Computed values

* Sr2WN3 (space group P-1): DFT-r2SCAN ε_inf 5.79, ionic part of the relative permittivity 8.38, index of refraction 2.41, linear birefringence 0.242, reflectance R (hν < Eg) 0.170, electronic polarisability 15.2 Å³ per formula unit
* tantalum tetrachloride (space group C2/m): r²SCAN+SOC (remark: The undoped crystal's own electrons and holes change the coefficient by 10 μV/K or more up to 10¹⁹ per cm³ at 900 K, and the second set's often at heavier doping and lower temperature too. Those values, of which some even have their sign reversed, hang on the gap, and on giving electrons and holes the same relaxation time. r2SCAN usually makes a gap too narrow. HSE06 gives these bands a gap of 2.09 eV; The holes are so heavy that they may hop rather than move in bands, which the calculation assumes) ratio of electrical conductivity to relaxation time at 900 K without doping 0.0023 ×10¹⁸ per Ω m s
* Ba2MnAlS5 (space group Cmc21): r²SCAN+rVV10 (remark: has imaginary modes; without LO-TO splitting) highest-frequency Γ mode without LO–TO splitting 495 cm-1
* Mg2TaVO6 (space group R3), at 600 K: r²SCAN+U 3rd-order/2nd-order force ratio in percent for thermal displacements with classical statistics 23, four-phonon scattering as a percentage of all scattering of heat-carrying phonons 7, coherences' conductivity κC as a percentage of total lattice thermal conductivity 24